ZrAs2O5 [C2/c] by r2SCAN+rVV10 → formation energy -2.15 eV/atom
Sn2MoO4 [P21/c] by HSE06+D3 → formation energy -1.52 eV/atom
BaNi2HfO6 [Cm] by r2SCAN+U → formation energy -2.32 eV/atom
Y2PtP2S [Pmm2], no spin by r2SCAN+rVV10 → formation energy -1.56 eV/atom
BiRuF7 [Pnnm], treated as non-magnetic by r2SCAN+rVV10 → formation energy -2.14 eV/atom
Rh4TcO8 [R-3m] by DFT (r2SCAN) → formation energy -0.81 eV/atom
Sr2BeSi2O7 [P-421m] by DFT (r2SCAN) → formation energy -3.22 eV/atom
Li2YbMgS3 [Pnma] by DFT (r2SCAN) → formation energy -1.78 eV/atom
Ag2ZnSb [Pnma] by r2SCAN+rVV10 → formation energy 0.07 eV/atom
BiMnRhSe4 [P21/c] by r2SCAN+rVV10 → formation energy -0.54 eV/atom
MnZrGeN3 [P63mc] by DFT (r2SCAN) → formation energy -0.78 eV/atom
Ca2YFe6As6 [I4/mmm] by DFT (r2SCAN) → formation energy -0.59 eV/atom
ordered ScSn0.5Ge0.5 [P21/m] by DFT (r2SCAN) → formation energy -0.73 eV/atom
V3CN2 [P63/mmc] by DFT (r2SCAN) → formation energy -1.05 eV/atom
ScTi3N5 [C2/m] by DFT (r2SCAN) → formation energy -1.76 eV/atom
Cu6FeAlRh6O15 [P3m1] by r2SCAN+U → formation energy -1.13 eV/atom
TiO(NO3)2 [P-3] by r2SCAN+rVV10 → formation energy -0.92 eV/atom
LiMgSc5V2N8 [P3m1] by DFT (r2SCAN) → formation energy -1.66 eV/atom
BaFe2O4 [Cc] by r2SCAN+U → formation energy -2.03 eV/atom
ScTa2CoOs4B2 [P4/mbm] by DFT (r2SCAN) → formation energy -0.47 eV/atom
La3V6Ge5 [P2/m] by DFT (r2SCAN) → formation energy -0.57 eV/atom
NiMo2O7 [P-1] by r2SCAN+U+rVV10 → formation energy -1.75 eV/atom
CaZnSn2 [Cmc21] by DFT (r2SCAN) → formation energy -0.35 eV/atom
AgPtSe2 [C2/m] by r2SCAN+rVV10 → formation energy -0.21 eV/atom
Cr2Ge [Cmcm] by DFT (r2SCAN) → formation energy 0.03 eV/atom
MnAuNbS4 [P-3m1] by r2SCAN+rVV10 → formation energy -0.87 eV/atom
Ti2ReB3 [Pnma] by DFT (r2SCAN) → formation energy -0.87 eV/atom
SrFe5OsO11 [P63mc] by r2SCAN+U → formation energy -1.81 eV/atom
Ti7Ge [P-6m2] by DFT (r2SCAN) → formation energy -0.13 eV/atom
Li3Sr2CaBi3 [P63/mcm] by r2SCAN+rVV10 → formation energy -0.97 eV/atom
PtIn2GeS5 [P32] by r2SCAN+rVV10 → formation energy -0.63 eV/atom
MnTa7Nb8S8 [P4mm] by r2SCAN+rVV10 → formation energy -0.75 eV/atom